DFT results

* CrN (11-20) surface in No. 194, t_film = 5.3 Å: DFT-PBEsol near-Fermi-level density of states (DOS, window half-width ≈ 0.2 eV) 0.651 states/eV per atom, DOS spin polarization near E_F 7.44 %, largest atomic spin magnetic moment 1.038 μ_B
* Mg2N3Ta (010) surface in No. 12, t_film = 13.9 Å: HISS+SOC EA 3.7 eV
* ordered Hf0.5Ti0.5Si0.5Ge0.5 in No. 11: MACE-MPA-0 (machine-learned potential) isotropic shear modulus μ (Hill approximation) 88.40 GPa, E_VRH 221.3 GPa, polycrystalline Poisson's ratio ν (Hill average) 0.251, polycrystalline longitudinal sound velocity 5.697 km/s, transverse sound velocity v_t of the polycrystalline aggregate 3.283 km/s, elastic-constant Debye temperature T_D 425.9 K
* CoFeNi4 (110) surface in No. 25, t_film = 6.0 Å: DFT (r2SCAN) WF 5.0 eV
* Ta2NbIn2S6 in C2, neutral S interstitial, 33-atom cell, from the pure elements: optB88-vdW (remark: doubtful: it includes the strain energy of another functional's geometry) formation enthalpy 0.7 eV
* Mo8Ta2W (100) surface in No. 12, t_film = 15.5 Å: r²SCAN+SOC theoretical electronic band gap 0.0 eV
* Hf2InPd3 in No. 164: DFT (r2SCAN) near-Fermi-level density of states (DOS, window half-width ≈ 0.4 eV) 0.570 states/eV per atom
* AlC2GeTi4 in No. 187, neutral Al-on-Ti antisite defect (Al_Ti) (site 1 of 2), 32-atom supercell, referenced to the pure elements: MACE-MPA-0 (machine-learned potential) formation enthalpy 1.7 eV
* Os2B3 in P63/mmc, (10-10) surface, 7.6 Å film: hybrid DFT (HSE06) (remark: doubtful: it includes the strain energy of another functional's geometry) γ_surf 2.9 J m⁻²
* orthorhombic-I HfO2 in Pbca, (010) surface, 10.0 Å film: GW (G0W0@PBEsol) theoretical electronic band gap 5.8 eV; vs lab value: bulk HfO2 (phase not stated): band gap = 5.5 eV
* IrTe5 in C2/m, (010) surface, 8.1 Å film: r²SCAN+SOC (remark: doubtful: it includes the strain energy of another functional's geometry) γ_surf 0.6 J m⁻²
* ordered MgHf0.5Ti1.5O5 in No. 8, neutral Ti vacancy defect (Vac_Ti) (site 3 of 3), simulation box of 48 atoms: DFT (r2SCAN) net magnetic moment of the simulation cell (spin only) 0.000 μ_B, largest atomic spin magnetic moment 0.738 μ_B
* InGa2Al5N8 in Pmm2: hybrid DFT (HSE06) theoretical largest gap near E_F 3.250 eV, theoretical HOMO-LUMO energy gap ΔE_HL 3.250 eV
* O3-NaS2Ti (11-20) surface in No. 166, t_film = 3.5 Å: hybrid DFT (HSE06) WF 3.6 eV
* Hf6GeAs2 in P31m, neutral O interstitial, 27-atom cell, from the pure elements: SevenNet-0 (machine-learned potential) formation enthalpy -3.4 eV
* HfTi9Ge6 in P312, neutral Hf-on-Ti antisite (site 1 of 4), 32-atom cell: hybrid DFT (HSE06) near-Fermi-level density of states (DOS, window half-width ≈ 0.4 eV) 0.436 states/eV per atom
* AgBiSn2 in No. 63: r²SCAN-L (remark: doubtful: it includes the strain energy of another functional's geometry) ΔE_f 0.2 eV/atom
* CdZn2STe2 in C222, neutral Te vacancy, 24-atom cell, from the pure elements: MACE-MPA-0+D3(BJ) (machine-learned potential) formation enthalpy 1.8 eV
* CaCl6CsMn in No. 5, Se replacing Cl (Se_Cl) (site 1 of 3), 1 out of 18: LDA+U net magnetic moment of the simulation cell (spin only) 11 μ_B, largest atomic spin magnetic moment 4.341 μ_B
* ordered RhAl2.25In0.75 in No. 1: DFT-PBEsol mean separation ⟨d⟩ between aluminum and its 12 closest neighbors 2.926 Å
* ordered Ge0.25Si0.75 (110) surface in No. 122, hydrogen-terminated film, 7.8 Å thick: LAK EA 3.1 eV
* Sc2MoO6 in P42/mnm, (001) surface, 13.9 Å film: hybrid DFT (HSE06) ionization potential (IP) 5.1 eV
* Cu3S2Tl (100) surface in No. 12, t_film = 13.3 Å: DFT (r2SCAN) ionization potential (IP) 4.0 eV
* Ca2Cu4Ge3Zn in No. 115, neutral Zn-on-Ca antisite defect (Zn_Ca), simulation box of 30 atoms: DFT (LDA) near-Fermi-level density of states (DOS, window half-width ≈ 0.4 eV) 0.382 states/eV per atom